DFT results

Y4AgAl3 in P4/mmm, (110) facet, 12.6 Å slab / LDA (remark: doubtful: it includes the strain energy of another functional's geometry) / surface energy 1.4 J/m²
PtAu4Ag4 in I4/mmm, (100) facet, 8.5 Å slab / SOGGA (remark: doubtful: it includes the strain energy of another functional's geometry) / surface energy 1.4 J/m²
K2PdNiH6 in P-3m1, (11-20) facet, 11.2 Å slab / GAM (remark: doubtful: it includes the strain energy of another functional's geometry) / surface energy 0.3 J/m²
KLiTlSb in R3m, (11-20) facet, 7.1 Å slab / r2SCAN / surface energy 0.4 J/m²
Sr2Pt2Al3 in C2/m, (001) facet, 19.4 Å slab / r2SCAN / surface energy 1.0 J/m²
tetragonal scheelite BiVO4 in I41/a, (101) facet, 9.3 Å slab / PBEsol+U (remark: doubtful: it includes the strain energy of another functional's geometry) / surface energy 0.7 J/m²
Mg2La3In in P4/mmm, (110) facet, 11.0 Å slab / r2SCAN / surface energy 0.8 J/m²
SrYZn2Ga2 in P-3m1, (11-20) facet, 8.9 Å slab / mBEEF (remark: doubtful: it includes the strain energy of another functional's geometry) / surface energy 1.2 J/m²
Pd8Al in I4/mmm, (001) surface, 5.8 Å film / MEAM (force field) / surface energy 1.8 J/m²
Al2MoO6 in P42/mnm, (001) facet, 17.1 Å slab / PBEsol+U (remark: doubtful: it includes the strain energy of another functional's geometry) / surface energy 1.5 J/m²
Hf3Si2 in P4/mbm, (100) facet, 14.0 Å slab / HSE06 (remark: doubtful: it includes the strain energy of another functional's geometry) / surface energy 2.5 J/m²
MgZn4S3Te2 in R3m, (11-20) facet, 8.0 Å slab / SCAN (remark: doubtful: it includes the strain energy of another functional's geometry) / surface energy 0.2 J/m²
BaCoNiP2 in I-4m2, (100) facet, 5.7 Å slab / MACE-MPA-0 (machine-learned potential) / surface energy 1.0 J/m²
In6P5As in C2, (100) surface, 18.8 Å film / r2SCAN+D3(BJ)-ATM / surface energy 0.8 J/m²
Sc2ZrO in P63/mmc, (10-10) facet, 8.2 Å slab / LDA (remark: doubtful: it includes the strain energy of another functional's geometry) / surface energy 1.8 J/m²
Sc4Ir2Rh in R-3m, (0001) facet, 7.3 Å slab / PET-OMat-S (machine-learned potential) / surface energy 1.0 J/m²
Al2SiTe in I-42d, (110) facet, 14.7 Å slab / r2SCAN+SOC (remark: doubtful: it includes the strain energy of another functional's geometry) / surface energy 0.7 J/m²
IrPt3 in P4/nmm, (100) facet, 4.1 Å slab / r2SCAN (remark: doubtful: it includes the strain energy of another functional's geometry) / surface energy 2.4 J/m²
FeCo2Pt3Ni2 in P4mm, (110) surface, 5.7 Å film / SevenNet-0 (machine-learned potential) / surface energy 2.0 J/m²
BaAgSeF in P4/nmm, (100) facet, 8.6 Å slab / r2SCAN / surface energy 0.6 J/m²
MnPt3Sb8 in R-3, (0001) surface, 7.4 Å film / MACE-MPA-0 (machine-learned potential) (remark: not the ground state) / surface energy 0.8 J/m²
RuCo2Al3 in P4/mmm, (110) surface, 8.2 Å film / HSE06 (remark: doubtful: it includes the strain energy of another functional's geometry) / surface energy 2.5 J/m²
D024 ZrPd3, (0001) facet, 16.1 Å slab / r2SCAN / surface energy 1.8 J/m²
Ti3CN2 in Cmcm, (110) facet, 8.0 Å slab / r2SCAN / surface energy 2.2 J/m²